formula & space group & system & method & remark & result \\
\hline
Hf2ZrSe6 & C2/m, monoclinic & sheet, 2 layers & rev-vdW-DF2 & - & electron affinity 5.3 eV \\
InGa2N3 & P63mc, hexagonal & N-site C (C_{N}) (next to 4 Ga), 5.56% C & HSE06 & doubtful & net spin moment of the cell 0.000 μB; largest spin moment on one atom 0.000 μB \\
ScAlO3 & C2/m & (001) surface, 17.3 Å film & PBE & - & mean distance to the nearest neighbour 1.831 Å; distance between the film's outermost nuclei 16.09 Å; shortest distance between two atoms 1.750 Å \\
wurtzite SiGe & P63mc & - & PBE & - & volume 22 Å³/atom \\